First-principles data

Bi₅SbTe₃Se₆, 2D sheet / DFT (PBEsol) (remark: doubtful) / EA: 4.79 eV
CdHg₂Se₃(11-20) (space group P3m1, No. 156), film thickness 6.5 Å / DFT (PBEsol) / nearest-neighbor distance averaged over all atoms: 2.603 Å / separation of the film's two opposite outermost atomic planes: 4.722 Å / minimum interatomic distance: 2.579 Å
Al2NP (space group P3m1), (11-20) surface, 7.0 Å film / DFT (r2SCAN) / ionisation energy: 5.54 eV
SnGe₂(11-20) (space group P3m1, No. 156), 4.3 Å thick hydrogen-passivated film / DFT (PBE) / EA: 3.46 eV
stishovite (SiO₂), neutral oxygen self-interstitial, O-rich limit, 24-atom supercell / DFT (PBE) (remark: doubtful: it includes the strain energy of another functional's geometry) / formation energy E_f: 5.93 eV
AsP, 2D sheet / DFT (PBE) / EA: 3.92 eV
InSe(010) (space group Pnnm, No. 58), film thickness 22.2 Å / DFT (PBE) / nearest-neighbor distance averaged over all atoms: 2.701 Å / separation of the film's two opposite outermost atomic planes: 19.32 Å / minimum interatomic distance: 2.681 Å
Al₂TeSe (space group P6₃mc, No. 186), arsenic substituting for selenium, 1 out of 8 / DFT (r2SCAN) (remark: doubtful: the moment doesn't fit the electron count, so bands are partly filled on this k-mesh) / total magnetic moment per cell: 0.556 μ_B / max. atomic spin moment ms: 0.078 μ_B
InGaO₃ II / DFT (LDA) / formation energy from the elements: -2.07 eV per atom
Mg₂SnZn₃S₃Se₃ (space group P31m, No. 157) / DFT (PBE) / theoretical bandgap energy: 0.85 eV
NbAl12 (space group Im-3) / PET-OMAD-S (machine-learned potential) / mean atomic volume: 16.9 Å³/atom
NiCuAl₂(110) (space group P4/mmm, No. 123), film thickness 8.2 Å / PET-OMat-S (machine-learned potential) / surface energy per unit area: 1.26 J m⁻²